- the reaction Pt(CH2CHCH2)2* → Pt(CH2CHCH2)(CH2CHCH)* + H* on Si-terminated PtSi(011) (axes b < a < c) precovered with 3.8 N(CH3)2 per nm², 1.58 nm² cell: r2SCAN+rVV10//rev-vdW-DF2 (remark: the same calculation in rev-vdW-DF2 missed its lab check on clean surfaces' barriers) ETS − EIS, with the adsorbed reactant as initial state 1.54 eV, energy of the activated complex relative to the reactant in the gas phase -0.85 eV
- the reaction Mo((CH3)3CN)2(N(CH3)2)2* → Mo((CH3)3CN)(N(CH3)2)2* + (CH3)3CN* on Mo(110) precovered with 14.3 Al per nm², 1.75 nm² cell: optB88-vdW//rev-vdW-DF2 (remark: the same calculation in rev-vdW-DF2 missed its lab check on clean surfaces' barriers; the saddle has no imaginary mode on a rigid slab) ETS − EIS, with the adsorbed reactant as initial state 0.55 eV, energy of the activated complex relative to the reactant in the gas phase -1.66 eV, transition-state energy relative to that on the clean surface, both referenced to the gas phase 2.58 eV
- surface reaction RuH(PF₃)₄_ads → RuH(PF₃)₃_ads + PF₃_ads at the Al/Ru-terminated (110) surface of RuAl: rev-vdW-DF2 (remark: this method missed its lab check; a lower path, on which other bonds change too, may exist) ETS − EIS, with the adsorbed reactant as initial state 0.37 eV
- reaction Co(Me-amd)2* → Co(Me-amd)* + Me-amd* on Co(0001), Me-amd: N,N'-dimethylacetamidinate: r2SCAN+rVV10//rev-vdW-DF2 (remark: the same calculation in rev-vdW-DF2 missed its lab check; its magnetic state may differ from rev-vdW-DF2's; may be bound too weakly, as this method favours another spin) ETS − EIS, with the adsorbed reactant as initial state 0.67 eV, energy of the activated complex relative to the reactant in the gas phase -2.89 eV
- the reaction N2H4* → NH2NH* + H* on Ir(111) precovered with 1.9 (EtCp) per nm², 1.61 nm² cell: rev-vdW-DF2 (remark: this method missed its lab check on clean surfaces' barriers) ETS − EIS, with the adsorbed reactant as initial state 0.75 eV, transition-state energy relative to the separately adsorbed products 0.83 eV
- reaction Si₃H₈* → SiH₃SiH₂* + SiH₃* on Si-terminated C54-TiSi₂(111) precovered with 4.4 CH₃CH(CH₃)O per nm², surface cell area 1.36 nm²: optB88-vdW//rev-vdW-DF2 (remark: the same calculation in rev-vdW-DF2 missed its lab check on clean surfaces' barriers; the surface itself rearranges; the layer rearranges into a lower form than its reference; an adsorbed state may be short-lived; it may split as it lands; the layer has a lower arrangement that the search missed; the saddle has no imaginary mode on a rigid slab; counts from the reactant's rearranged layer; the top may be too high, as its layer is in a higher form than the reactant's; the search may have missed a lower arrangement of the layer) ETS − EIS, with the adsorbed reactant as initial state 2.61 eV
- elementary step CH₃N(CH₃)CH₂CH* + * → CH₃N(CH₃)CHCH* + H* on NiAl(100) with Al termination: RPBE//rev-vdW-DF2 ETS − EIS, with the adsorbed reactant as initial state 0.96 eV
- the reaction HfCp2(NH)* → HfCp2N* + H* on Hf/N-terminated HfN(100): rev-vdW-DF2 (remark: this method missed its lab check; an adsorbate's ring lies on the surface, and has nearly left its metal) ETS − EIS, with the adsorbed reactant as initial state 1.77 eV
- SiBr₂CH₃(ads) → SiBrCH₃(ads) + Br(ads) on clean Si-terminated ZrSi₂(021), axes c < a < b: optB88-vdW//rev-vdW-DF2 (remark: the same calculation in rev-vdW-DF2 missed its lab check; the saddle has no imaginary mode on a rigid slab; further bonds break past the saddle) ETS − EIS, with the adsorbed reactant as initial state 0.33 eV
- reaction Al(CH3)3* → Al(CH3)2* + CH3* on Al-terminated γ-TiAl(110) precovered with 8.8 CH3 per nm², surface cell area 1.37 nm²: RPBE//rev-vdW-DF2 (remark: the surface itself rearranges; an adsorbed state may be short-lived; it may split as it lands; the layer has a lower arrangement that the search missed; the saddle has no imaginary mode on a rigid slab; the layer rearranges into a higher form than its reference, and a lower one may exist; the search may have missed a lower arrangement of the layer; may include a further rebuilding of the surface; the layer is metastable; the reactant is unbound in this method, so this means little) ETS − EIS, with the adsorbed reactant as initial state 3.88 eV
- cyclo[CH(SiI₂)CHCHCHCH](ads) → cyclo[CH(SiI)CHCHCHCH](ads) + I(ads) on Si-terminated MoSi₂(101̄1) (hexagonal phase): optB88-vdW//rev-vdW-DF2 (remark: the same calculation in rev-vdW-DF2 missed its lab check; the surface itself rearranges; the saddle has no imaginary mode on a rigid slab; the barrier may be too low, as DFT didn't follow the whole path) ETS − EIS, with the adsorbed reactant as initial state 0.13 eV
- the reaction CH3CH2I* → CH3CHI* + H* on Rh(111) precovered with 2.5 Me-amd per nm², 1.57 nm² cell, Me-amd: N,N'-dimethylacetamidinate: r2SCAN+rVV10//rev-vdW-DF2 (remark: the same calculation in rev-vdW-DF2 missed its lab check on clean surfaces' barriers; the barrier may be too high, as the path starts above the reactants' lowest state; the slab's lower magnetic state isn't used) ETS − EIS, with the adsorbed reactant as initial state 1.00 eV, transition-state energy relative to the separately adsorbed products 0.69 eV
- the reaction Al(CH3)2Cl* → Al(CH3)2* + Cl* on Al-terminated θ-CuAl2(001) precovered with 1.1 iPr-amd per nm², 1.83 nm² cell, iPr-amd: N,N'-diisopropylacetamidinate: r2SCAN+rVV10//rev-vdW-DF2 (remark: the same calculation in rev-vdW-DF2 missed its lab check on clean surfaces' barriers) ETS − EIS, with the adsorbed reactant as initial state 0.38 eV, energy of the activated complex relative to the reactant in the gas phase -1.11 eV
- the reaction Si3H8* → SiH3SiH2* + SiH3* on Co/Si-terminated CoSi(100) precovered with 1.3 iPr-amd per nm², 1.56 nm² cell, iPr-amd: N,N'-diisopropylacetamidinate: optB88-vdW//rev-vdW-DF2 (remark: the same calculation in rev-vdW-DF2 missed its lab check on clean surfaces' barriers; an adsorbate has partly split; an adsorbed state may be short-lived; it may split as it lands) ETS − EIS, with the adsorbed reactant as initial state 0.37 eV
- the reaction W(CH3)Cl5* → WCl5* + CH3* on W(110): optB88-vdW//rev-vdW-DF2 (remark: the same calculation in rev-vdW-DF2 missed its lab check; the path may rise further; the barrier may be far too high, as the path may not begin at the reactant's lowest pose; only an estimate, as no saddle converged) ETS − EIS, with the adsorbed reactant as initial state 0.27 eV
- the reaction SiH2F* → SiHF* + H* on Si-terminated HfSi(210) (axes b < c < a): r2SCAN+rVV10//rev-vdW-DF2 (remark: the same calculation in rev-vdW-DF2 missed its lab check) ETS − EIS, with the adsorbed reactant as initial state 0.32 eV